crystal  space group  system  functional  remark  result  experimental value
monoclinic Cr3Hf  C2/m  titanium-on-hafnium substitution (16-fold site), sublattice concentration 1/9  hybrid DFT (HSE06)  -  substitution energy -0.09 eV  -
L12 Ru3Nb  -  zirconium-on-ruthenium substitution, sublattice concentration 1/24  hybrid DFT (HSE06)  doubtful: it includes the strain energy of another functional's geometry  substitution energy 0.03 eV  -
lithium niobite (LiNbO2)  -  scandium-on-niobium substitution, sublattice concentration 1/8  rev-vdW-DF2  -  theoretical widest gap near the Fermi level 1.022 eV; theoretical gap between filled and empty levels 0.000 eV  -
rhombohedral Ti2NAs (11-20)  R3m  7.8 Å thick film  DFT-PBEsol  -  surface energy 2.09 J/m2  -
tetragonal GaMnGe  P4/nmm  -  TM  -  density of states within about 0.4 eV of the Fermi level 0.422 states/eV per atom; spin polarisation near the Fermi level -26.27 %; largest spin moment on one atom 1.849 μB  ordered moment 1.66 μB (Cu2Sb type, for Mn, M(I) site)
Ca3Ag3Ga  P-1  Hg substituting for Ga, 1 in 4  TM  -  density of states within about 0.4 eV of the Fermi level 0.569 states/eV per atom  -
rhombohedral HfTeH2 (11-20)  R3m  10.6 Å thick film  sX-LDA  -  theoretical smallest direct gap 1.266 eV  -
hexagonal Hf3N  P6322  -  DFT-PBEsol  without LO-TO splitting  highest zone-center phonon 538 cm-1  -
CoSb2-type iridium pernitride  -  arsenic-on-nitrogen substitution (site 1 of 2), sublattice concentration 1/32  DFT (r2SCAN)  -  substitution energy 2.07 eV  -
tetragonal Bi3Ca4SbSe8F4  I4mm  -  SevenNet-l3i5+D3(BJ) (machine-learned potential)  -  volume 23.1 Å³/atom  -
monoclinic WTa2Ge3Si3 (001)  C2  13.2 Å thick film  optB88-vdW  -  work function 4.47 eV  -
trigonal WNbTa2S8  P3m1  scandium-on-tantalum substitution (site 2 of 2), sublattice concentration 1/6  r2SCAN+rVV10  -  density of states within about 0.4 eV of the Fermi level 0.457 states/eV per atom  -
tetragonal Co3ZrHf2  P4/mmm  -  hybrid DFT (HSE06)  doubtful  largest spin moment on one atom 1.630 μB  -
MgCrO4  C2/m  P substituting for O (site 3 of 5), 1 in 32  PBE0  -  theoretical widest gap near the Fermi level 2.818 eV; theoretical gap between filled and empty levels 2.818 eV; net spin moment of the cell 3 μB; largest spin moment on one atom 1.000 μB  -
hexagonal Bi3Ga3Zr10  P-62m  tantalum-on-zirconium substitution (next to 3 Bi, 3 Ga and 2 Zr), dopant: Ta, 10%  DFT (r2SCAN)  -  density of states within about 0.4 eV of the Fermi level 0.580 states/eV per atom  -
cubic MnHf  Fd-3m  titanium-on-hafnium substitution, sublattice concentration 1/12  DFT (r2SCAN)  doubtful: the cells may be in different spin or electronic states, so their differences needn't come from the stated change  lattice constant a 11.88 Å; mean distance from the doped site to its 14 nearest neighbours 3.066 Å; change in volume per atom 9.770 %  -
hexagonal Ga5Sr (11-20)  P6/mmm  9.1 Å thick film  optB88-vdW  -  theoretical band gap 0.00 eV  -
monoclinic Ni3PtFe3Mn  Cm  -  DFT-PBEsol  not the ground state  lattice constant a 8.746 Å; lattice constant b 5.051 Å; lattice constant c 4.406 Å; density 10.74 g/cm³; mean distance to the nearest neighbour 2.481 Å; mean distance from Mn to its 12 nearest neighbours 2.535 Å  -
Sr4CaO5  I4/m  -  DFT (r2SCAN)  doubtful  electron effective mass 0.53 m_e  -
rhombohedral CuNiCo5  R3m  -  DFT (r2SCAN)  -  formation energy 0.03 eV/atom  -
TiNi4Cu  F-43m  neutral Cu vacancy, 24-atom cell, from the pure elements  SevenNet-0 (machine-learned potential)  -  formation energy 1.47 eV  -
monoclinic Ge2Si5  C2/m  -  DFT (r2SCAN)  -  volume 20.8 Å³/atom  -
tetragonal Pt2Nb (110)  I4/mmm  4.8 Å thick film  PBEsol+DMFT  -  largest lasting moment of a d shell in the paramagnet 0.136 μB; largest instantaneous moment of a d shell 1.723 μB; mass enhancement of the quasiparticles 1.081  -
Ti5Co4Pd  P4/mmm  -  DFT (r2SCAN)  -  density of states within about 0.4 eV of the Fermi level 0.755 states/eV per atom; spin polarisation near the Fermi level 46.56 %; largest spin moment on one atom 1.235 μB  -